Calculated properties

Crystal & Functional & Result \\
\hline
homogeneous gas reaction in which ZrF4 and SiCl4 swap ligands to yield ZrClF3 and SiCl3F & ωB97X-D3(BJ) & Zr-Cl distance (new bond, first product) 2.34 Å; MBO(Zr–Cl) for the new bond in the first product 1.04; first product's Hirshfeld charge on zirconium 0.96 e; distance between the newly bonded Si and F atoms in the second product 1.58 Å; Mayer's bond order for the new silicon-fluorine bond in the second-listed product 1.18; net charge on Si in the second product from Hirshfeld population analysis 0.42 e \\
ZrH3Cl + H2 → ZrH4 + HCl (gas-phase protonolysis) & ωB97X-D3(BJ) & first reactant's reacting Zr–Cl bond length 2.31 Å; Mayer bond order (MBO) of the reactive Zr–Cl bond in the first reactant 1.12; Zr partial charge in the first reactant (Hirshfeld scheme) 0.70 e; length of the reacting H–H bond in the second reactant 0.76 Å; order of the reacting hydrogen-hydrogen bond in the second reactant from Mayer analysis 1.00 \\